Computed values

Task: estimate the DFT (PBE) result for CoPt2NiSi2(11-20) surface in R3m, No. 160 (3.9 Å thin film).
Answer: surface energy per unit area 1.72 J/m²

Task: estimate the DFT (PBEsol) result for silver ferrite in R-3m, No. 166.
Answer: DOS within ~0.4 eV of EF 0.666 states/eV per atom, near-EF spin polarization -81.56 % and largest single-site spin moment (m_max) 1.004 Bohr magnetons

Q: What does rev-vdW-DF2 give for a 2D sheet of Sn3PtSe8 in C2/m, No. 12 (2-layer stack)?
A: The electron affinity (EA) is 5.16 eV.

Q: What does revPBE give for NiCu(100) surface in C2/m, No. 12 (8.1 Å thin film)?
A: The electron work function is 4.87 eV.